Simulation summary

formula	space group	case	functional	remark	result
LuBiH2O2S2	Pm	-	GGA-PBEsol	doubtful	direction-averaged hole mass m_h (harmonic mean) 0.315 m_e
C5H10N2O5	C2/c	at 0.5 GPa	vdW-DF2	doubtful	direction-averaged hole mass m_h (harmonic mean) 8.267 m_e
tetragonal Ba4SnBr10	I4/m	-	GLLB-SC	-	direction-averaged hole mass m_h (harmonic mean) 2.111 m_e
monoclinic Se2S	P21	-	r2SCAN+D3(BJ)	-	direction-averaged hole mass m_h (harmonic mean) 0.959 m_e
Ga6AlPSb6	Imm2	-	r2SCAN+rVV10	-	direction-averaged hole mass m_h (harmonic mean) 0.193 m_e
monoclinic C12H14N4O2	P21/c	at a pressure of 4.5 GPa	HSE06+D3	doubtful	direction-averaged hole mass m_h (harmonic mean) 5.315 m_e
monoclinic CaCdNb4O12	C2/m	-	GGA-PBEsol	doubtful	direction-averaged hole mass m_h (harmonic mean) 1.326 m_e
monoclinic Mg2PbZnTe4	Pm	in the unit cell of Mg2HgZnTe4	GLLB-SC	-	direction-averaged hole mass m_h (harmonic mean) 0.427 m_e
triclinic GaB4As3PSb	P1	at a pressure of 12 GPa	mTASK	-	direction-averaged hole mass m_h (harmonic mean) 0.199 m_e
orthorhombic Mg2Pb3S3Se2	Imm2	(001)-plane biaxial strain: +2%	LAK	-	direction-averaged hole mass m_h (harmonic mean) 0.309 m_e
orthorhombic Sr3SnH2	Cmcm	-	r2SCAN meta-GGA	-	direction-averaged hole mass m_h (harmonic mean) 0.568 m_e
Si2H7N3O2	P-1	-	mBJ	doubtful	direction-averaged hole mass m_h (harmonic mean) 5.347 m_e
CS2	R-3m	-	GLLB-SC	-	direction-averaged hole mass m_h (harmonic mean) 1.510 m_e
monoclinic RbLiH2Br2Cl2	C2	-2.4% [010] uniaxial strain	GGA-PBEsol	-	direction-averaged hole mass m_h (harmonic mean) 1.517 m_e
rhombohedral ZrTiPt2Si2	R3m	-	OFR2	-	direction-averaged hole mass m_h (harmonic mean) 0.606 m_e
PbZnS2O8	P-3	-	GGA-PBEsol	-	direction-averaged hole mass m_h (harmonic mean) 2.287 m_e; G_VRH 28.89 GPa; Young's modulus E in the Hill approximation 71.99 GPa; elastic stiffness constant C11 81.62 GPa; elastic stiffness constant C12 15.08 GPa
tetragonal Cu6TaVTe8	P-4m2	(110)-plane biaxial strain: +3%	r2SCAN meta-GGA	-	direction-averaged hole mass m_h (harmonic mean) 0.450 m_e; elastic strain energy 9.141 meV/atom; ⟨σ_∥⟩ (tension positive) 1.870 GPa
tetragonal NaLiBeGeSe4	I-4	-	revTPSS	-	direction-averaged hole mass m_h (harmonic mean) 0.659 m_e
rhombohedral Mg5ZnSSe5	R3	-	vdW-DF3-opt2	-	direction-averaged hole mass m_h (harmonic mean) 0.571 m_e
C12H18Cd2Cl4N6Se2	P-1	-	PBEsol+D3	doubtful	direction-averaged hole mass m_h (harmonic mean) 3.061 m_e
Cs2AuH5	I4mm	-3% biaxial strain in the (001) plane, other dimensions held	MS2	-	direction-averaged hole mass m_h (harmonic mean) 1.346 m_e; elastic strain energy 4.318 meV/atom; ⟨σ_∥⟩ (tension positive) -0.873 GPa
rhombohedral CaInI3	R3m	-	AM05	doubtful	direction-averaged hole mass m_h (harmonic mean) 2.754 m_e
rhombohedral InGa4Al2As7	R3m	-	r2SCAN meta-GGA	-	direction-averaged hole mass m_h (harmonic mean) 0.210 m_e
cubic Mg2C (dimagnesium carbide)	Fm-3m	(001)-plane biaxial strain: -0.75%	TASK	-	direction-averaged hole mass m_h (harmonic mean) 0.698 m_e
orthorhombic AlPb2NbO6	Amm2	-	GGA-PBEsol	-	direction-averaged hole mass m_h (harmonic mean) 0.457 m_e
ScBr2I	C2/m	-1.2% biaxial strain in the (001) plane	rev-vdW-DF2	-	direction-averaged hole mass m_h (harmonic mean) 0.682 m_e; elastic strain energy 1.591 meV/atom; ⟨σ_∥⟩ (tension positive) -0.586 GPa
rhombohedral Rb2KAg3Bi2	R-3m	-	GGA-PBEsol	-	direction-averaged hole mass m_h (harmonic mean) 0.723 m_e
rhombohedral Ti3Si4C7	R3m	(0001)-plane biaxial strain: +2.4%	GGA-PBEsol	-	direction-averaged hole mass m_h (harmonic mean) 2.934 m_e; elastic strain energy 16.64 meV/atom; ⟨σ_∥⟩ (tension positive) 9.431 GPa
CClF3	Cmc21	at 3 GPa	DFT-LDA	-	direction-averaged hole mass m_h (harmonic mean) 2.545 m_e
monoclinic MgSnP2O8	C2/m	-	mBJ	doubtful	direction-averaged hole mass m_h (harmonic mean) 2.658 m_e
triclinic BaSrAg2O8	P1	in the unit cell of BaSrCu2O8	GGA-PBEsol	doubtful	direction-averaged hole mass m_h (harmonic mean) 3.053 m_e
cubic SnGe5N8	F-43m	in the unit cell of SnSi5N8	MVS	-	direction-averaged hole mass m_h (harmonic mean) 0.886 m_e